First-principles data

Ni adatom on free-standing monolayer SnSe (puckered); HSE06 (remark: the same atoms are lower as another defect; such sites, shapes and spins missed their lab check); Bader charge of Ni for the defect in charge state -2 -0.12 e
NiCl2(10-14) with one added NiCl2 unit, added Ni atom (originally bonded to 4 Cl) carrying 1 NMe2 (the surface has 1 Cl fewer), 1.44 nm² cell; r2SCAN+rVV10; Bader charge of the Ni atom 1.04 e; total net charge on the ligands (Bader) -0.36 e; outward displacement of the Ni atom 0.26 Å; shortest nickel–surface bond length 2.17 Å; N_b(Ni–surface), remaining 3